First-principles data

PBEsol at r2SCAN's lattice run on InGaZnO4 in P2/m, Li on Zn's site next to N on O's site, Ga and Zn ordered in rows, charge +3, C1 symmetry, local vibrational mode: the 3rd highest of 3 found about its light atoms, mainly a stretch of O-Li (remark: its lab check passed, but had no case like this; further local modes may be missing; may lie within the host's longitudinal optical band) finished: harmonic wavenumber = 710 cm-1
harmonic transition-state theory on rev-vdW-DF2 run on the reaction MoH2Cp2* + O* → MoH2(Cp)* + cyclo[CH(O)CHCHCHCH]* on Mo(110) (remark: this method missed its lab check on barriers) finished: log10 of the backward rate constant in s⁻¹ (300 °C, per site at unit coverages) = 2.8